Task: estimate the r2SCAN+rVV10 result for SiTeSe in I41/acd, #142.
Answer: density 4.31 g/cm³, energy above competing phases 14 meV/atom and cohesive energy 3.62 eV/atom

Q: What does r²SCAN give for LiTiV2S4 in P-3m1, #164?
A: The density is 3.75 g/cm³, the cohesive energy is 4.85 eV/atom and the states at Fermi level is 0.301 per eV per atom.

Q: What does r²SCAN give for Ho2Cu2O5 in Pna21, #33?
A: The density is 7.70 g/cm³ and the energy above competing phases is 31 meV/atom.

Task: estimate the r²SCAN result for Ti7SiN8 in Fm-3m.
Answer: density 5.32 g/cm³, energy above competing phases 175 meV/atom, cohesive energy 6.40 eV/atom and states at Fermi level 0.48 per eV per atom